First-principles data

With AMSET (on HSE06's bands), we obtain for RbAgZrS3 (P21/m) a photodiode electron mobility μn of 13.1 cm²/(V s) and a photodiode hole mobility μh of 10.4 cm²/(V s).